| Formula | Symmetry | System | Functional | Result |
|---|---|---|---|---|
| hexagonal niobium diboride (NbB2) | P6/mmm | added Rh atom, having taken the site of one B, which it pushed off | DFT-r2SCAN | magnetic moment on the Rh atom 0 μB; Ω_rel 23.0 Å³; closest Rh-B contact 1.99 Å |
| hexagonal niobium disilicide (NbSi2) | P6222 | Rh_i migration | DFT-r2SCAN | magnetic moment of Rh at the transition state 0 μB; V_rel (saddle point) 19.4 Å³; shortest Rh–Si separation in the transition-state geometry 2.19 Å; shortest Rh–Nb separation in the transition-state geometry 2.58 Å |